Simulation summary

| crystal | space group | case | theory | remark | cell volume per atom [Å^3/atom] |
|---|---|---|---|---|---|
| monoclinic NaCo5O3F5 | Cm, no. 8 | uniaxially strained by -3% along [010] | PBE | not the ground state | 12 |
| ScGa3O6 | R3 | - | MACE-MPA-0+D3(BJ) (machine-learned potential) | - | 10 |
| trigonal Ge3Si | P3m1, no. 156 | (0001) in-plane biaxial strain of -3% | Tersoff (force field) | - | 21 |
| cubic Na2TaNbO6 | Fm-3m, no. 225 | uniaxially strained by +2% along [110] | r2SCAN | - | 12 |